Relaxed structures from a DFT study of an O vacancy near the interface of amorphous Al2O3 on ZnO(11-20)

They can include metastable forms and reference structures, such as a clean host or a free molecule. Learned potentials proposed many of the starting structures, and made any amorphous part.

A reaction's end (Al50H2O138Zn64), relaxed in r2SCAN:
254
Lattice="11.2082 0 0 0 10.4233 0 0 0 24.4161" pbc="T T T"
Zn 7.519 2.723 0.272
O 3.933 7.186 0.509
O 9.677 1.753 0.594
Zn 3.819 5.188 0.607
O 7.558 10.077 0.586
Zn 9.551 10.219 0.593
O 7.539 4.62 0.749
Zn 1.86 2.644 0.801
O 1.857 4.641 0.753
O 9.466 7.301 0.839
Zn 1.981 7.931 0.77
Zn 7.63 7.95 0.801
O 1.991 9.833 0.805
Zn 3.735 0.096 0.932
O 3.779 2.106 0.851
Zn 9.294 5.272 0.935
O 6.732 2.121 2.22
Zn 4.822 7.832 2.248
Zn 6.73 0.165 2.295
Zn 10.337 2.535 2.266
O 4.722 4.677 2.272
Zn 6.63 5.23 2.29
O 6.678 7.227 2.34
O 4.881 9.821 2.326
O 10.377 9.789 2.346
O 1.033 1.981 2.391
Zn 4.884 2.713 2.397
O 10.373 4.532 2.379
O 1.114 7.195 2.428
Zn 10.472 7.834 2.433
Zn 1.028 10.416 2.353
Zn 0.996 5.245 2.457
Zn 3.903 -0.001 3.946
O 3.923 1.978 3.942
O 9.478 1.98 3.948
Zn 7.614 2.64 3.897
Zn 3.813 5.257 3.908
O 3.893 7.233 3.891
Zn 7.641 7.871 3.922
O 7.62 9.85 3.89
Zn 9.496 0 3.98
Zn 2.042 2.573 3.98
O 1.988 4.55 3.974
O 7.545 4.625 4.006
Zn 9.441 5.167 4.019
O 9.479 7.146 3.988
Zn 2.025 7.852 4.027
O 2.029 9.818 3.977
O 4.721 4.555 5.488
Zn 6.539 5.319 5.499
O 6.684 7.298 5.519
Zn 4.803 7.843 5.541
O 1.132 1.936 5.601
O 6.753 1.977 5.574
Zn 10.468 2.543 5.558
Zn 4.867 2.589 5.566
O 10.464 4.527 5.576
Zn 1.118 5.167 5.624
O 1.104 7.145 5.627
Zn 10.424 7.719 5.611
O 10.445 9.697 5.559
O 4.841 9.813 5.554
Zn 1.087 10.383 5.604
Zn 6.723 10.396 5.558
H 6.65 5.301 7.125
O 9.661 1.774 7.186
O 3.939 1.946 7.175
Zn 7.799 2.447 7.161
Zn 2.066 2.552 7.225
O 2.053 4.529 7.226
Zn 3.927 5.158 7.189
O 9.479 7.017 7.219
O 3.924 7.146 7.171
Zn 7.61 7.721 7.205
Zn 2.051 7.759 7.243
O 2.044 9.736 7.199
O 7.667 9.711 7.151
Zn 9.556 10.25 7.233
Zn 3.901 10.396 7.175
Zn 9.592 5.045 7.258
H 8.317 4.004 7.383
O 6.779 1.882 8.75
Zn 4.915 2.536 8.777
Zn 10.517 2.48 8.806
O 4.792 4.505 8.842
Zn 6.636 5.215 8.761
Zn 10.464 7.673 8.812
Zn 4.844 7.776 8.798
O 4.862 9.746 8.76
Zn 1.113 10.343 8.828
Zn 6.749 10.313 8.79
O 1.19 1.897 8.87
O 10.54 4.458 8.883
Zn 1.175 5.112 8.885
O 1.141 7.095 8.87
O 6.725 7.199 8.91
O 10.478 9.646 8.865
O 7.65 4.489 10.246
Zn 7.74 2.495 10.342
O 9.6 1.815 10.43
O 4.009 1.915 10.398
O 9.56 7.032 10.429
O 3.95 7.108 10.423
O 2.055 9.695 10.408
O 7.719 9.693 10.368
Zn 3.905 10.361 10.363
Zn 2.138 2.518 10.489
O 2.05 4.507 10.524
Zn 9.547 5.04 10.483
Zn 3.904 5.128 10.459
Zn 2.081 7.734 10.47
Zn 7.715 7.73 10.498
Zn 9.598 10.239 10.55
O 4.939 9.723 11.911
O 6.809 1.828 12.014
Zn 10.649 2.354 12.002
Zn 6.82 5.077 11.96
Zn 4.881 7.735 12.049
O 1.321 1.773 12.147
Zn 4.904 2.482 12.062
O 10.529 4.33 12.077
O 4.923 4.503 12.08
Zn 10.473 7.591 12.078
Zn 1.208 10.225 12.149
Zn 6.825 10.222 12.063
Zn 1.157 5.078 12.237
O 1.227 7.141 12.241
O 6.732 7.052 12.235
O 10.537 9.576 12.207
O 8.021 4.119 13.089
O 9.224 6.498 13.202
O 8.083 9.244 13.172
O 2.679 9.4 13.208
O 9.315 1.524 13.408
O 3.75 1.6 13.377
Al 7.768 2.438 13.406
O 2.487 4.164 13.39
O 3.77 6.772 13.4
Al 4.168 10.312 13.495
Al 9.662 4.813 13.639
Al 4.027 5.015 13.581
Al 7.853 7.548 13.579
Al 2.304 7.747 13.583
Al 2.193 2.391 13.754
Al 9.598 9.931 13.9
O 0.215 5.536 14.348
O 0.58 2.869 14.361
O 5.553 9.972 14.447
O 11.105 0.257 14.607
Al 10.399 1.943 14.841
O 6.798 2.004 14.804
O 9.942 8.333 14.836
O 4.926 4.221 14.855
O 9.513 3.704 15.074
Al 11.148 7.064 15.149
O 1.369 8.113 15.091
Al 1.284 4.34 15.306
O 7.514 7.327 15.33
Al 6.796 0.271 15.376
O 8.558 10.386 15.509
O 2.434 0.365 15.722
O 2.734 5.549 15.713
Al 0.995 9.854 15.711
O 2.522 2.986 15.78
Al 6.168 3.225 15.94
Al 3.787 4.156 16.257
O 6.874 4.863 16.25
O 4.968 7.718 16.323
Al 8.971 7.801 16.272
Al 6.297 6.53 16.427
O 10.137 1.822 16.606
O 10.298 6.652 16.639
Al 9.962 3.578 16.783
Al 3.169 1.512 16.856
O 4.664 2.689 16.93
O 0.358 4.366 16.882
Al 3.435 6.75 16.978
O 6.335 0.084 17.061
Al 9.449 0.189 17.085
O 11.093 9.739 17.21
O 7.285 2.755 17.347
O 4.551 5.382 17.466
Al 5.024 9.136 17.616
O 1.724 6.828 17.734
O 8.703 8.8 17.677
O 3.939 0.08 17.859
Al 7.424 4.584 17.915
Al 0.178 5.918 17.984
O 7.195 6.59 18.003
Al 7.02 1.271 18.224
O 9.192 4.443 18.152
O 2.146 1.619 18.43
O 3.874 7.906 18.408
O 8.671 0.745 18.621
O 2.773 4.173 18.868
Al 7.582 8.097 18.871
Al 11.102 9.049 18.866
Al 4.501 4.505 19.033
Al 1.318 3.066 19.102
O 10.682 7.324 19.126
O 6.138 9.114 19.14
Al 2.828 0.163 19.196
O 6.258 4.182 19.231
Al 2.357 7.674 19.15
O 1.63 9.266 19.312
O 10.86 2.401 19.371
O 0.385 4.769 19.414
Al 9.964 3.964 19.748
O 6.28 1.49 19.913
Al 9.675 1.276 20.086
O 10.383 9.965 20.203
O 8.637 2.792 20.316
Al 5.719 10.271 20.439
Al 6.961 3.146 20.518
O 2.179 6.664 20.494
O 8.148 7.742 20.498
Al 9.796 6.973 20.64
Al 2.315 4.827 20.666
O 3.913 10.326 20.659
O 4.184 4.748 20.78
O 1.765 3.057 20.874
O 9.466 5.245 20.909
O 6.867 4.396 21.805
O 11.024 7.635 21.774
O 6.638 9.672 21.831
O 1.374 0.189 22.038
O 10.128 1.197 21.98
Al 10.872 9.955 21.966
Al 5.274 5.1 22.101
O 5.447 6.861 22.139
Al 1.597 7.108 22.15
Al 7.094 7.801 22.111
Al 1.642 1.996 22.213
Al 3.131 10.135 22.339
O 1.824 5.285 22.366
Al 8.635 4.956 22.502
O 2.922 8.294 22.535
O 3.294 1.6 22.729
O 8.46 6.8 22.793
O 8.765 3.321 23.128
Al 10.106 2.29 23.379
Al 4.568 7.943 23.402
O 10.162 9.235 23.444
O 0.664 2.805 23.501
O 4.618 4.191 23.501
O 6.12 1.594 23.64
O 10.29 5.334 23.597
Al 10.222 7.372 23.553
O 4.51 9.831 23.571
Al 6.355 10.182 23.602
Al 4.55 2.417 23.676
Al 0.833 5.08 23.768
O 6.381 8.269 23.802
O 0.87 6.997 23.918

A reaction's end (Al50H2O138Zn64), relaxed in HSE06:
254
Lattice="11.2082 0 0 0 10.4233 0 0 0 24.4161" pbc="T T T"
Zn 7.52 2.717 0.256
O 3.939 7.175 0.496
O 9.668 1.755 0.587
Zn 3.833 5.171 0.611
O 7.552 10.054 0.566
Zn 9.545 10.217 0.577
O 3.767 2.095 0.826
Zn 1.845 2.638 0.781
O 1.854 4.644 0.751
O 7.561 4.592 0.789
O 9.468 7.298 0.818
Zn 1.99 7.93 0.767
Zn 7.622 7.927 0.79
O 1.994 9.828 0.811
Zn 3.74 0.083 0.907
Zn 9.313 5.262 0.928
O 6.699 2.083 2.204
Zn 4.823 7.819 2.248
Zn 6.72 0.128 2.276
Zn 10.333 2.541 2.269
O 4.717 4.658 2.288
Zn 6.632 5.211 2.323
O 6.677 7.214 2.334
O 4.862 9.812 2.326
O 10.374 9.792 2.334
Zn 1.025 10.422 2.348
O 1.03 1.992 2.39
Zn 4.857 2.692 2.382
O 10.392 4.541 2.395
O 1.117 7.196 2.422
Zn 10.471 7.833 2.416
Zn 1.028 5.241 2.48
Zn 7.57 2.642 3.848
Zn 3.89 0.003 3.947
O 3.906 7.206 3.892
Zn 7.634 7.791 3.941
O 7.626 9.781 3.858
Zn 9.479 0.012 3.96
O 3.899 1.989 3.95
O 9.465 1.997 3.958
Zn 2.023 2.596 3.983
O 2.02 4.576 4.024
O 7.534 4.636 4.022
Zn 3.889 5.227 3.977
Zn 9.442 5.16 4.036
O 9.497 7.146 3.984
Zn 2.046 7.845 4.014
O 2.021 9.819 3.974
O 6.66 1.853 5.488
Zn 4.81 7.778 5.55
O 10.446 9.757 5.55
Zn 6.665 10.287 5.478
O 1.116 1.962 5.614
Zn 4.846 2.605 5.57
Zn 10.475 2.587 5.588
H 8.487 3.189 5.646
O 4.874 4.588 5.572
O 1.122 7.173 5.623
O 6.703 7.256 5.589
Zn 10.456 7.771 5.578
O 4.793 9.753 5.553
Zn 1.1 10.402 5.6
O 10.418 4.591 5.671
Zn 1.082 5.193 5.657
Zn 6.752 5.263 5.77
H 8.261 3.712 6.143
Zn 7.661 1.991 7.141
O 9.591 1.825 7.219
O 3.938 1.948 7.191
Zn 2.067 2.565 7.238
O 2.065 4.541 7.236
Zn 3.932 5.167 7.209
O 3.911 7.147 7.186
O 9.532 7.215 7.222
Zn 7.649 7.815 7.225
O 2.033 9.765 7.214
O 7.653 9.83 7.157
Zn 9.6 10.259 7.243
Zn 3.906 10.389 7.185
Zn 9.344 5.229 7.274
Zn 2.048 7.783 7.251
Zn 6.888 5.135 8.498
O 6.751 1.851 8.813
Zn 10.483 2.528 8.82
Zn 4.913 2.584 8.783
O 10.434 4.511 8.795
O 4.949 4.556 8.787
Zn 4.872 7.731 8.802
O 4.842 9.717 8.776
O 1.159 1.941 8.877
Zn 1.109 5.121 8.861
O 1.151 7.107 8.882
O 6.747 7.159 8.857
Zn 10.496 7.729 8.851
O 10.485 9.704 8.894
Zn 6.71 10.267 8.861
Zn 1.124 10.382 8.852
O 7.66 4.499 10.236
O 9.594 1.835 10.449
O 4.007 1.935 10.396
Zn 7.738 2.526 10.376
Zn 3.968 5.124 10.4
O 3.969 7.105 10.434
O 9.575 7.052 10.441
O 2.059 9.706 10.422
O 7.714 9.657 10.398
Zn 3.908 10.371 10.38
Zn 2.136 2.541 10.495
O 2.077 4.533 10.473
Zn 9.54 5.059 10.478
Zn 2.106 7.738 10.476
Zn 7.706 7.683 10.477
Zn 9.58 10.26 10.574
Zn 6.818 5.072 11.936
O 4.934 9.725 11.931
O 6.809 1.83 12.04
Zn 10.645 2.37 12.023
O 1.318 1.784 12.148
Zn 4.901 2.483 12.077
O 10.547 4.351 12.062
O 4.916 4.505 12.078
Zn 10.476 7.605 12.095
Zn 4.887 7.729 12.068
Zn 6.823 10.221 12.091
Zn 1.183 5.087 12.205
O 1.234 7.148 12.244
O 6.743 7.051 12.244
O 10.532 9.589 12.224
Zn 1.21 10.232 12.163
O 8.037 4.122 13.072
O 9.236 6.505 13.218
O 8.08 9.246 13.2
O 2.677 9.397 13.226
O 9.312 1.528 13.419
O 3.735 1.597 13.379
Al 7.774 2.452 13.425
O 2.48 4.168 13.386
O 3.765 6.771 13.41
Al 4.161 10.315 13.509
Al 9.676 4.817 13.629
Al 4.021 5.015 13.579
Al 7.862 7.546 13.587
Al 2.3 7.745 13.593
Al 2.187 2.398 13.759
Al 9.594 9.935 13.913
O 0.214 5.542 14.347
O 0.571 2.875 14.354
O 5.543 9.991 14.463
O 11.097 0.264 14.619
Al 10.396 1.948 14.845
O 6.798 2.011 14.816
O 9.943 8.341 14.847
O 4.917 4.213 14.851
O 9.508 3.707 15.062
O 1.359 8.113 15.093
Al 11.141 7.063 15.152
Al 1.28 4.348 15.293
O 7.522 7.322 15.337
Al 6.794 0.279 15.386
O 8.554 10.392 15.521
O 2.415 0.367 15.735
O 2.735 5.549 15.707
Al 0.983 9.851 15.714
O 2.512 2.986 15.768
Al 6.148 3.221 15.949
Al 3.777 4.154 16.248
O 6.855 4.857 16.255
O 4.975 7.705 16.335
Al 8.974 7.809 16.277
Al 6.309 6.53 16.43
O 10.13 1.836 16.605
O 10.294 6.655 16.64
Al 9.963 3.592 16.767
Al 3.155 1.512 16.859
O 4.642 2.689 16.93
O 0.352 4.377 16.862
Al 3.436 6.74 16.98
O 6.334 0.078 17.067
Al 9.453 0.202 17.084
O 11.083 9.743 17.212
O 7.26 2.748 17.353
O 4.531 5.367 17.473
Al 5.018 9.129 17.616
O 1.722 6.818 17.724
O 8.702 8.793 17.688
O 3.936 0.075 17.849
Al 7.411 4.571 17.913
Al 0.179 5.912 17.975
O 7.193 6.577 18.006
O 9.178 4.429 18.137
Al 7.022 1.262 18.225
O 2.15 1.616 18.443
O 3.856 7.907 18.398
O 8.675 0.744 18.617
O 2.765 4.165 18.893
Al 7.577 8.084 18.868
Al 11.09 9.044 18.861
Al 4.492 4.49 19.033
Al 1.316 3.062 19.121
O 10.686 7.32 19.123
Al 2.342 7.663 19.14
O 6.132 9.098 19.133
Al 2.826 0.147 19.184
O 6.248 4.17 19.231
O 1.621 9.258 19.3
O 10.862 2.393 19.375
O 0.369 4.756 19.39
Al 9.958 3.954 19.728
O 6.285 1.475 19.912
Al 9.677 1.273 20.084
O 10.379 9.961 20.2
O 8.636 2.785 20.305
Al 5.717 10.257 20.428
Al 6.963 3.135 20.507
O 2.174 6.651 20.484
O 8.146 7.729 20.492
Al 9.795 6.963 20.632
O 3.913 10.312 20.642
Al 2.331 4.818 20.679
O 4.19 4.736 20.782
O 1.754 3.062 20.89
O 9.466 5.236 20.89
O 6.872 4.375 21.799
O 11.022 7.618 21.765
O 6.632 9.653 21.817
O 1.378 0.172 22.023
O 10.129 1.194 21.974
Al 10.871 9.956 21.957
Al 5.284 5.079 22.098
O 5.452 6.838 22.135
Al 1.598 7.109 22.133
Al 7.093 7.783 22.098
Al 1.643 1.973 22.207
Al 3.137 10.12 22.319
O 1.837 5.293 22.371
Al 8.648 4.947 22.48
O 2.931 8.284 22.516
O 3.3 1.579 22.706
O 8.462 6.783 22.776
O 8.784 3.325 23.121
Al 10.115 2.284 23.374
Al 4.572 7.928 23.387
O 10.162 9.231 23.425
O 0.673 2.745 23.505
O 4.628 4.171 23.496
Al 10.22 7.37 23.535
O 6.118 1.576 23.627
O 10.308 5.335 23.591
O 4.512 9.815 23.555
Al 6.355 10.164 23.583
Al 4.55 2.396 23.659
Al 0.85 5.133 23.778
O 6.382 8.254 23.782
O 0.874 7.015 23.904

A reaction's end (Al50H2O138Zn64), relaxed in HSE06:
254
Lattice="11.2082 0 0 0 10.4233 0 0 0 24.4161" pbc="T T T"
Zn 7.535 2.713 0.259
O 3.942 7.179 0.49
O 9.663 1.756 0.575
Zn 3.833 5.175 0.588
O 7.552 10.058 0.574
Zn 9.547 10.219 0.576
O 1.857 4.644 0.733
O 7.556 4.603 0.749
O 3.78 2.101 0.826
Zn 1.856 2.639 0.774
O 9.471 7.302 0.812
Zn 1.994 7.93 0.761
Zn 7.627 7.934 0.785
O 2.003 9.827 0.808
Zn 3.746 0.09 0.908
Zn 9.308 5.267 0.903
O 6.724 2.111 2.228
Zn 4.828 7.827 2.243
Zn 6.726 0.157 2.285
Zn 10.34 2.533 2.257
O 4.725 4.67 2.262
Zn 6.638 5.215 2.282
O 6.684 7.217 2.329
O 4.874 9.817 2.319
O 10.379 9.79 2.33
Zn 1.032 10.417 2.345
O 1.036 1.984 2.375
Zn 4.877 2.703 2.383
O 10.375 4.534 2.363
Zn 1.001 5.239 2.445
O 1.113 7.193 2.414
Zn 10.471 7.833 2.413
O 3.92 1.979 3.939
O 9.482 1.978 3.94
Zn 7.614 2.634 3.899
Zn 3.82 5.249 3.903
O 3.896 7.229 3.887
Zn 7.639 7.864 3.917
O 7.619 9.845 3.887
Zn 3.902 10.42 3.944
Zn 2.037 2.573 3.974
O 1.99 4.554 3.968
O 7.551 4.622 4.005
Zn 9.446 5.167 4.008
O 9.484 7.149 3.977
Zn 2.025 7.846 4.015
O 2.026 9.816 3.975
Zn 9.496 10.418 3.968
O 4.723 4.557 5.493
Zn 6.54 5.318 5.496
O 6.684 7.299 5.517
Zn 4.802 7.842 5.543
O 1.131 1.939 5.599
O 6.75 1.976 5.578
Zn 10.464 2.542 5.557
Zn 4.862 2.585 5.567
O 10.463 4.529 5.573
Zn 1.12 5.166 5.621
O 1.106 7.148 5.622
Zn 10.424 7.722 5.604
O 10.442 9.702 5.557
O 4.836 9.813 5.558
Zn 1.088 10.383 5.604
Zn 6.722 10.391 5.558
H 6.664 5.318 7.134
O 9.656 1.783 7.19
O 3.938 1.949 7.184
Zn 7.79 2.44 7.173
Zn 2.064 2.554 7.227
O 2.051 4.535 7.23
Zn 3.93 5.162 7.195
O 9.483 7.026 7.22
O 3.925 7.153 7.179
Zn 7.609 7.719 7.208
Zn 2.047 7.76 7.243
O 2.04 9.74 7.205
O 7.663 9.715 7.16
Zn 9.554 10.256 7.233
Zn 3.902 10.397 7.183
Zn 9.603 5.051 7.258
H 8.31 4.011 7.398
O 6.774 1.888 8.77
Zn 4.907 2.538 8.792
Zn 10.512 2.486 8.814
Zn 6.627 5.224 8.784
Zn 10.463 7.679 8.821
Zn 4.841 7.781 8.811
O 4.855 9.754 8.777
Zn 1.113 10.346 8.837
Zn 6.745 10.316 8.8
O 1.187 1.903 8.877
O 4.787 4.512 8.858
O 10.537 4.468 8.891
Zn 1.174 5.116 8.893
O 1.142 7.102 8.877
O 6.724 7.208 8.919
O 10.474 9.654 8.871
O 7.64 4.5 10.273
O 9.596 1.826 10.442
O 4.007 1.922 10.419
Zn 7.732 2.504 10.364
O 9.558 7.043 10.441
O 3.954 7.116 10.443
O 2.053 9.703 10.422
O 7.709 9.7 10.387
Zn 3.907 10.365 10.388
Zn 2.134 2.52 10.502
O 2.048 4.512 10.536
Zn 3.903 5.133 10.482
Zn 9.539 5.05 10.49
Zn 2.084 7.741 10.479
Zn 7.711 7.737 10.511
Zn 9.589 10.25 10.554
O 4.933 9.725 11.943
O 6.806 1.841 12.042
Zn 10.637 2.363 12.021
Zn 6.807 5.08 11.993
Zn 4.895 2.49 12.09
O 10.522 4.339 12.088
O 4.905 4.513 12.116
Zn 10.467 7.602 12.091
Zn 4.879 7.733 12.079
Zn 6.819 10.234 12.081
O 1.311 1.78 12.161
Zn 1.153 5.08 12.247
O 1.222 7.148 12.25
O 10.524 9.586 12.22
Zn 1.203 10.23 12.163
O 6.737 7.059 12.258
O 8.021 4.125 13.109
O 9.229 6.504 13.224
O 8.072 9.251 13.197
O 2.671 9.401 13.227
O 9.307 1.531 13.422
O 3.734 1.599 13.392
Al 7.767 2.45 13.433
O 2.469 4.166 13.42
O 3.754 6.776 13.419
Al 4.156 10.316 13.519
Al 9.662 4.816 13.647
Al 4.005 5.021 13.619
Al 7.86 7.553 13.598
Al 2.291 7.75 13.593
Al 2.182 2.387 13.772
Al 9.588 9.936 13.912
O 0.573 2.868 14.375
O 0.214 5.541 14.354
O 5.532 9.988 14.481
O 11.091 0.26 14.616
Al 10.391 1.945 14.85
O 6.791 2.009 14.822
O 9.932 8.338 14.848
O 4.918 4.213 14.873
O 9.512 3.704 15.077
O 1.353 8.117 15.094
Al 11.136 7.066 15.152
Al 1.288 4.343 15.297
O 7.518 7.322 15.344
Al 6.79 0.278 15.39
O 8.551 10.395 15.52
O 2.412 0.375 15.728
O 2.747 5.549 15.709
Al 0.982 9.855 15.713
O 2.516 2.987 15.79
Al 6.152 3.223 15.958
Al 3.779 4.153 16.272
O 6.864 4.858 16.261
O 4.978 7.708 16.336
Al 8.971 7.802 16.283
Al 6.305 6.526 16.439
O 10.134 1.829 16.611
O 10.296 6.654 16.642
Al 9.973 3.585 16.778
Al 3.156 1.513 16.862
O 0.361 4.376 16.87
O 4.65 2.692 16.951
Al 3.443 6.745 16.981
O 6.337 0.081 17.074
Al 9.451 0.196 17.084
O 11.086 9.742 17.21
O 7.272 2.75 17.356
O 4.545 5.377 17.477
Al 5.022 9.133 17.614
O 1.727 6.82 17.722
O 8.704 8.797 17.686
O 3.935 0.075 17.844
Al 7.423 4.572 17.917
Al 0.184 5.914 17.977
O 7.202 6.582 18.008
O 9.19 4.434 18.142
Al 7.027 1.266 18.229
O 2.152 1.613 18.443
O 3.861 7.912 18.397
O 8.677 0.743 18.62
O 2.773 4.164 18.876
Al 7.58 8.09 18.868
Al 11.096 9.045 18.859
Al 4.501 4.488 19.031
Al 1.323 3.061 19.113
O 10.69 7.322 19.121
Al 2.347 7.668 19.137
O 6.134 9.101 19.135
Al 2.831 0.147 19.184
O 6.257 4.173 19.231
O 1.625 9.26 19.299
O 10.867 2.399 19.37
O 0.384 4.761 19.399
Al 9.967 3.959 19.733
O 6.29 1.479 19.915
Al 9.683 1.275 20.081
O 10.385 9.963 20.195
O 8.644 2.789 20.304
Al 5.722 10.261 20.43
Al 6.971 3.138 20.508
O 2.18 6.657 20.48
O 8.15 7.737 20.49
Al 9.797 6.97 20.631
O 3.918 10.317 20.641
Al 2.327 4.823 20.665
O 4.19 4.741 20.774
O 1.765 3.061 20.881
O 9.469 5.243 20.887
O 6.876 4.381 21.795
O 11.027 7.629 21.759
O 6.638 9.659 21.818
O 1.383 0.175 22.019
O 10.134 1.193 21.966
Al 10.877 9.956 21.953
Al 5.286 5.084 22.089
O 5.457 6.844 22.13
Al 1.603 7.113 22.128
Al 7.096 7.789 22.096
Al 1.649 1.976 22.201
Al 3.141 10.124 22.319
O 1.836 5.295 22.358
Al 8.648 4.952 22.476
O 2.936 8.288 22.513
O 3.304 1.582 22.707
O 8.467 6.79 22.771
O 8.791 3.328 23.11
Al 10.119 2.285 23.364
Al 4.576 7.933 23.384
O 10.166 9.235 23.423
O 0.676 2.751 23.495
O 4.63 4.173 23.482
Al 10.225 7.375 23.53
O 6.126 1.579 23.631
O 10.31 5.341 23.577
O 4.517 9.819 23.553
Al 6.359 10.168 23.586
Al 4.557 2.4 23.657
Al 0.85 5.13 23.763
O 6.386 8.258 23.779
O 0.879 7.015 23.897
